First-principles data

HSE06 hybrid DFT gives Ba4CrSn3O12 [Im-3m] a calculated electronic band gap E_g with SOC included of 2.31 eV.
r2SCAN+rVV10 predicts that C₁₆H₁₃BrN₂O₃ [Cc, #9] has a convex hull distance ΔE_hull of 275 meV per atom, an E_coh per atom of 5.10 eV per atom and a crystal density of 1.72 g/cm^3.
r2SCAN meta-GGA predicts that Fe₃Ge (iron germanide) [Pmmn, #59] has a Fe 3d electron count per atom (filled states) of 6.8, a normalized first moment of the occupied Fe 3d projected density of states about E_F of -2.82 eV, a Ge 4s electron count per atom (filled states) of 1.5, a normalized first moment of the occupied Ge 4s projected density of states about E_F of -10.04 eV, a Ge 4p electron count per atom (filled states) of 3.4 and a normalized first moment of the occupied Ge 4p projected density of states about E_F of -4.60 eV.
r2SCAN + spin-orbit coupling predicts that AgScZrS4 [Imma] has a valence-band spin splitting Δ_v of 0.00 meV, a linear spin-splitting coefficient for holes of 0.00 eV Å, a spin-orbit-induced spin splitting in the conduction band of 0.00 meV and a spin-splitting parameter α of the conduction band of 0.00 eV Å.
r2SCAN+rVV10 predicts that C₁₅H₇N₃S₂ [P2₁/m, #11] has a convex hull distance ΔE_hull of 361 meV per atom, an E_coh per atom of 5.43 eV per atom and a crystal density of 1.48 g/cm^3.
r2SCAN meta-GGA predicts that MgV₄S₈ (magnesium vanadium sulfide) [P-1, #2] has a Curie temperature of 377 K, a mean-field critical temperature of 926 K, a paramagnetic Curie temperature θ_p of 926 K, a total magnon bandwidth W_mag of 566 meV, a stiffness constant D in the magnon dispersion E = Dq² of 247 meV Å² and an exchange stiffness A of 2.5 pJ/m.
r2SCAN+rVV10 gives ScTe4 [P4/mcc] an avg. Bader vol. (Sc) of 11.7 Å3 and an avg. Bader vol. (Te) of 36.0 Å3.
r2SCAN meta-GGA predicts that TiVMoZn [P4mm] has an interband imaginary permittivity ε″ at 0.5 eV of 67, an interband imaginary permittivity ε″ at 0.75 eV of 44, an interband imaginary permittivity ε″ at 1 eV of 36, an interband imaginary permittivity ε″ at 1.25 eV of 35, an interband imaginary permittivity ε″ at 1.5 eV of 32 and an interband imaginary permittivity ε″ at 2 eV of 31.
r2SCAN+rVV10 predicts that C16H12F5NO2 [P21] has an effective mass of electrons of 16.00 m0.
r2SCAN shifted to the HSE06 gap predicts that thallium tetrafluoroaluminate [I4/mcm, #140] has a long-wavelength limit of the optical refractive index n_∞ of 1.68, an electronic part of the relative permittivity (ε_el) of 2.83, an index of refraction n for 589 nm light of 1.71, a Δn (long-wavelength limit) of 0.063, a Δn(589 nm) of 0.073 and an Abbe's number of 35.
r2SCAN meta-GGA predicts that intermetallic Mg₂Pt₃Zn₂ [C2/m, #12] has a 450 nm reflectance of 58 %, a 550 nm reflectance of 63 %, a 633 nm reflectance of 66 % and a 650 nm reflectance of 66 %.
r2SCAN meta-GGA gives Zr₂Ru₃Si₄ (zirconium ruthenium silicide) [C2/c, #15] an electronic DOS at the Fermi energy of 0.31 per eV per atom.
r2SCAN meta-GGA predicts that Zr2CoCuSn2 [P3m1] (remark: metallic, and in good metals electrons carry most of the heat) has a K/μ of 1.66, a longitudinal acoustic velocity of 5.08 km s⁻¹, a v_t of 2.93 km s⁻¹, a v_m of 3.26 km s⁻¹, a Debye temperature (Θ_D) of 366 K and an amorphous limit of the lattice thermal conductivity of 0.87 W/(m K).
r2SCAN+U+rVV10 gives NaTl2VBr6 [R-3] a principal component of the electric field gradient at the sodium site of 0.21 ×10²¹ V/m², a η of the EFG at Na of 0.00, an absolute value of eQV_zz/h at the sodium nucleus of 0.535 MHz, a highest zero-field quadrupole resonance frequency of the Na nuclei of 0.268 MHz, a principal component of the electric field gradient at the thallium site of 6.18 ×10²¹ V/m² and a η of the EFG at Tl of 0.00.
r2SCAN meta-GGA gives intermetallic Ca₂InGa₂ [Cmmm, #65] a shear modulus μ of 27.7 GPa, an E-modulus of 68.0 GPa, a Poisson ratio (ν) of 0.23, a crystal density of 4.56 g/cm^3, a bulk modulus of 38.5 GPa and a universal elastic anisotropy (A_U) of 2.4.
HSE06 hybrid DFT gives MgFeTi(PO₄)₃ [R3c, #161] a calculated smallest direct gap of 4.13 eV.
r2SCAN meta-GGA predicts that intermetallic Au₅Zn₂Al₂ [C2/m, #12] has a wavelength at the reflectance minimum of 500 nm and a R at the reflectance dip of 71 %.
r2SCAN meta-GGA predicts that intermetallic VCo₃Ni₄ [I4/mmm, #139] has a width of the hyperbolic frequency range of 0.00 eV and an average interband dielectric loss factor ε″ over the 800–2500 nm band of 49.
r2SCAN+rVV10 gives ZrSe₂S [P2₁/m, #11] an absolute value of eQV_zz/h at the sulfur nucleus of 2.88 MHz and a highest zero-field quadrupole resonance frequency of the S nuclei of 1.64 MHz.
r2SCAN+rVV10 predicts that C₂₂H₁₂Cl₂N₂O [P-1, #2] has a C 2p electron count per atom (filled states) of 2.7, a normalized first moment of the occupied C 2p projected density of states about the VBM of -5.20 eV, a H 1s electron count per atom (filled states) of 0.7, a normalized first moment of the occupied H 1s projected density of states about the VBM of -6.18 eV, an O 2p electron count per atom (filled states) of 4.6 and a normalized first moment of the occupied O 2p projected density of states about the VBM of -3.64 eV.
r2SCAN meta-GGA predicts that Ca5InSn4 [P4/mmm] has an In 5s electron count per atom (filled states) of 1.5, a normalized first moment of the occupied In 5s projected density of states about E_F of -5.11 eV, an In 5p electron count per atom (filled states) of 2.8, a normalized first moment of the occupied In 5p projected density of states about E_F of -1.47 eV, a Sn 5s electron count per atom (filled states) of 1.7 and a normalized first moment of the occupied Sn 5s projected density of states about E_F of -7.15 eV.
r2SCAN+rVV10 gives AgS₄ (silver sulfide) [C2/m, #12] an electronic DOS at the Fermi energy of 0.19 per eV per atom.
r2SCAN shifted to the HSE06 gap predicts that KGeVS₃ [P2₁/m, #11] has a calculated absorption onset energy minus bandgap of 0.03 eV, an energy at which direct absorption first reaches 10 per micrometre of 1.05 eV, an α_direct at λ = 589 nm of 20 per μm and an ideal solar cell efficiency η (thickness L = 0.5 μm, direct absorption) of 28.6 %.
r2SCAN meta-GGA predicts that intermetallic PdPtAl₃ [P3m1, #156] has an unscreened intraband plasma energy of 5.59 eV, a smallest principal value of unscreened ħω_p of 4.47 eV, a first (lowest) plasmon energy of 17.34 eV, an α_s (opaque sample) of 46 %, a fraction of daylight transmitted by a 10-nm-thick film of 28 % and a width of the hyperbolic frequency range of 0.00 eV.